Computed values

revPBE+D3(BJ) run on InGaAlSbAs₂ [C2] (remark: doubtful: it includes the strain energy of another functional's geometry) finished: mixing enthalpy with respect to Imm2 InGaAlSb₃ and Imm2 InGaAlAs₃ = 10.23 meV atom⁻¹